First-principles data

## diamond cubic elemental silicon (Fd-3m), defect pair of substitutional carbon and substitutional arsenic, net spin moment: 1 μB for charge 0, 0 μB for charge -1
r2SCAN meta-GGA results
remark: the pair isn't bound at some charges; such energies were too low in their lab check
vertical photoionization energy for electron emission from charge state -1: 0.24 eV
E$_{em}$^vert (h⁺ capture, initial q = -1): 0.54 eV
E$_{opt}$ (vertical), hole photoionization to the valence band from charge 0: 0.76 eV

## InGaZnO4 (P2/m), Tc on Ga's site, with its cations ordered, net spin 3 μB at charge +1 and 4 μB at charge 0
HISS results
remark: such values missed their lab check
vertical photoionization energy for electron emission from charge state 0: 2.53 eV
E$_{em}$^vert (h⁺ capture, initial q = 0): 1.51 eV

## quartz (silicon(IV) oxide) (P3$_{2}$21), substitutional zirconium impurity at the silicon site, net spin moment: 0 μB for charge 0, 1 μB for charge -1
HSE06 hybrid DFT results
remark: the same atoms are lower as another defect; such energies were too low in their lab check
vertical photoionization energy for electron emission from charge state -1: 1.94 eV
E$_{em}$^vert (h⁺ capture, initial q = -1): 5.88 eV

## monoclinic zirconium(IV) oxide, substitutional silicon impurity at the zirconium site, M$_{tot}$ = 1 μ_B at q = +1, M$_{tot}$ = 0 μ_B at q = 0, metastable state at q = 0
HSE06 hybrid DFT results
remark: it has rearranged away from the named sites; the host also self-traps holes; such energies were too low in their lab check
E$_{opt}$ (vertical), hole photoionization to the valence band from charge +1: 2.58 eV

## monoclinic hafnium(IV) oxide (P2$_{1}$/c), substitutional tellurium impurity at the oxygen site, at the O site with 3 Hf neighbors (average distance 2.08 Å), spin moment 0 μB in the 0 charge state and 1 μB in the -1 charge state
HSE06 hybrid DFT results
remark: such energies were too low in their lab check
vertical photoionization energy for electron emission from charge state -1: 1.25 eV

## beta-Si3N4 (P63/m), Ge on N's site, on the N site with 3 Si neighbours at a mean 1.74 Å, net spin 1 μB at charge -2 and 0 μB at charge -3
HISS results
remark: it has rearranged away from the named sites; one charge is never the lowest (negative U); such values missed their lab check
vertical photoionization energy for electron emission from charge state -3: 2.66 eV
E$_{em}$^vert (h⁺ capture, initial q = -3): 3.97 eV

## alpha-aluminum(III) oxide (R-3c), interstitial rhodium atom, net spin moment: 0 μB for charge -1, 1 μB for charge -2
DD-r2SCAN results
remark: the same atoms are lower as another defect; such values missed their lab check
vertical photoionization energy for electron emission from charge state -2: 3.19 eV
E$_{em}$^vert (h⁺ capture, initial q = -2): 6.96 eV

## monoclinic gallium sesquioxide, interstitial carbon atom, M$_{tot}$ = 0 μ_B at q = 0, M$_{tot}$ = 1 μ_B at q = -1, metastable state at q = 0
DD-r2SCAN results
remark: a lower electronic state was found; such values missed their lab check
vertical photoionization energy for electron emission from charge state -1: 3.07 eV

## 4H-SiC (P63mc), Cu on Si's site, on the hexagonal site of Si, net spin 1 μB at charge -2 and 0 μB at charge -3
r2SCAN meta-GGA results
remark: such energies were too low in their lab check
vertical photoionization energy for electron emission from charge state -3: 0.48 eV
E$_{em}$^vert (h⁺ capture, initial q = -3): 2.13 eV
E$_{opt}$ (vertical), hole photoionization to the valence band from charge -2: 2.59 eV

## hexagonal La2O3 (P-3m1), Al on La's site, net spin 1 μB at charge +1 and 0 μB at charge 0
r2SCAN meta-GGA results
remark: the host also self-traps holes; such energies were too low in their lab check
E$_{opt}$ (vertical), hole photoionization to the valence band from charge +1: 0.99 eV

## wurtzite gallium mononitride (P6$_{3}$mc), interstitial iridium atom, net spin moment: 0 μB for charge +1, 1 μB for charge 0
r2SCAN meta-GGA results
remark: a lower electronic state was found; such energies were too low in their lab check
vertical photoionization energy for electron emission from charge state 0: 1.88 eV
E$_{em}$^vert (h⁺ capture, initial q = 0): 0.49 eV

## 2H-aluminium nitride, substitutional tin impurity at the aluminum site, net spin moment: 1 μB for charge 0, 0 μB for charge -1
r2SCAN meta-GGA results
remark: one charge is never the lowest (negative U); such energies were too low in their lab check
vertical photoionization energy for electron emission from charge state -1: 2.32 eV
E$_{em}$^vert (h⁺ capture, initial q = -1): 2.59 eV